First-principles data

[r2SCAN] TaNi4Cu [F-43m]: colour CIELAB (L*) = 80, colour CIELAB (a*) = 6, colour CIELAB (b*) = 3, colour CIELAB (C*) = 7
[r2SCAN] Mg2NiAuN [P4/mmm]: colour CIELAB (L*) = 82, colour CIELAB (a*) = -3, colour CIELAB (b*) = 2, colour CIELAB (C*) = 3
[r2SCAN] Y2Mg3Cu2 [C2/m]: colour CIELAB (L*) = 82, colour CIELAB (a*) = 1, colour CIELAB (b*) = 1, colour CIELAB (C*) = 1
[r2SCAN] Nb2Ni9Al [P4/mmm]: colour CIELAB (L*) = 83, colour CIELAB (a*) = 0.00, colour CIELAB (b*) = 0.00, colour CIELAB (C*) = 1
[r2SCAN] Mg5Ga5Sn [P-6m2]: colour CIELAB (L*) = 92, colour CIELAB (a*) = 1, colour CIELAB (b*) = 1, colour CIELAB (C*) = 1
[r2SCAN] Mn5Si [Cmmm]: colour CIELAB (L*) = 77, colour CIELAB (a*) = -1, colour CIELAB (b*) = 3, colour CIELAB (C*) = 3
[r2SCAN] LuRh3B2 [P6/mmm]: colour CIELAB (L*) = 78, colour CIELAB (a*) = 0.00, colour CIELAB (b*) = 6, colour CIELAB (C*) = 6
[r2SCAN] CaRhPdGe2 [I-4m2]: colour CIELAB (L*) = 75, colour CIELAB (a*) = -1, colour CIELAB (b*) = 12, colour CIELAB (C*) = 12
[r2SCAN] La4NiIn12 [Im-3m]: colour CIELAB (L*) = 87, colour CIELAB (a*) = -1, colour CIELAB (b*) = 4, colour CIELAB (C*) = 4
[r2SCAN] RhIr5B4 [C2/m]: colour CIELAB (L*) = 78, colour CIELAB (a*) = 1, colour CIELAB (b*) = 8, colour CIELAB (C*) = 8
[r2SCAN] Mg2Pd8Se [Immm]: colour CIELAB (L*) = 80, colour CIELAB (a*) = -2, colour CIELAB (b*) = 4, colour CIELAB (C*) = 4
[r2SCAN] La2Ru3Ge5 [Ibam]: colour CIELAB (L*) = 73, colour CIELAB (a*) = 1, colour CIELAB (b*) = 3, colour CIELAB (C*) = 3
[r2SCAN] Pd8Zn2S [Immm]: colour CIELAB (L*) = 81, colour CIELAB (a*) = -2, colour CIELAB (b*) = 5, colour CIELAB (C*) = 5
[r2SCAN] Sc4Zn3Ga [R-3m]: colour CIELAB (L*) = 77, colour CIELAB (a*) = 1, colour CIELAB (b*) = 3, colour CIELAB (C*) = 3
[r2SCAN+rVV10] MnCrS4 [P2/m]: colour CIELAB (L*) = 66, colour CIELAB (a*) = 0.00, colour CIELAB (b*) = -3, colour CIELAB (C*) = 3
[r2SCAN] La4Cu [I4/m]: colour CIELAB (L*) = 86, colour CIELAB (a*) = -2, colour CIELAB (b*) = 4, colour CIELAB (C*) = 4
[r2SCAN] ScRhIr2B [P4/mmm]: colour CIELAB (L*) = 76, colour CIELAB (a*) = 2, colour CIELAB (b*) = -4, colour CIELAB (C*) = 5
[r2SCAN+rVV10] La4SiSeS2 [P2/m]: colour CIELAB (L*) = 58, colour CIELAB (a*) = 4, colour CIELAB (b*) = 2, colour CIELAB (C*) = 5
[r2SCAN] ScIr2B2 [I4/mmm]: colour CIELAB (L*) = 72, colour CIELAB (a*) = 2, colour CIELAB (b*) = -3, colour CIELAB (C*) = 3
[r2SCAN] ScMg14Ag [P4/mmm]: colour CIELAB (L*) = 93, colour CIELAB (a*) = 0.00, colour CIELAB (b*) = 0.00, colour CIELAB (C*) = 0.00
[r2SCAN] Hf4In5Al2 [P2/m]: colour CIELAB (L*) = 79, colour CIELAB (a*) = 0.00, colour CIELAB (b*) = 2, colour CIELAB (C*) = 2
[r2SCAN] LaPt2In7 [I4/mmm]: colour CIELAB (L*) = 82, colour CIELAB (a*) = 3, colour CIELAB (b*) = 4, colour CIELAB (C*) = 5
[r2SCAN] Pd6SnAs [P4/mmm]: colour CIELAB (L*) = 85, colour CIELAB (a*) = 1, colour CIELAB (b*) = 0.00, colour CIELAB (C*) = 1
[r2SCAN] LaNiPtSn2 [P4/nmm]: colour CIELAB (L*) = 75, colour CIELAB (a*) = 4, colour CIELAB (b*) = 11, colour CIELAB (C*) = 11